{"formula": "SrAl2B2O7", "sg": "R32", "xc": "GGA-PBEsol", "calculated smallest direct gap [eV]": 4.697}
{"formula": "ordered K0.5Li0.5NbO3", "sg": "R32", "xc": "GGA-PBEsol", "calculated smallest direct gap [eV]": 1.941}